Simulation summary

clean (-111)-oriented monoclinic HfO2 surface, O atom (in HO2; bonded to H and O, and to Hf of the surface) of reacted H2O2 (split into HO2 (on Hf) and H (on O)), adsorbate coverage of 0.76 per nm² by r2SCAN on r2SCAN+rVV10 geometries (remark: other products may be lower) → ground-state QTAIM charge of O -0.75 e
TMS-functionalized α-cristobalite SiO2(101) with 2.4 O-TMS and 2.4 OH per nm², O atom (in a molecule with no bond to the surface; bonded to H and C; accepting an H bond from O, donating an H bond to O) of intact adsorbed EtOH, adsorbate coverage of 0.61 per nm² by r2SCAN on r2SCAN+rVV10 geometries (remark: one of several forms of this termination) → ground-state QTAIM charge of O -1.23 e, Bader charge of O with the core hole (hole charge included) -0.74 e, change in adsorbate Bader electron population from the ground state to the core-hole state (overestimates electron transfer) 0.13
F-terminated amorphous Al2O3 (7.2 F nm⁻²), O atom (bonded to C, and to Al of the surface) of intact adsorbed acetylacetone (enol), adsorbate coverage of 0.90 per nm² by r2SCAN on r2SCAN+rVV10 geometries (remark: one small patch, and a learned potential made the glass; the surface is metastable, as it has a lower form) → ground-state QTAIM charge of O -1.33 e, Bader charge of O with the core hole (hole charge included) -0.77 e, change in adsorbate Bader electron population from the ground state to the core-hole state (overestimates electron transfer) 0.10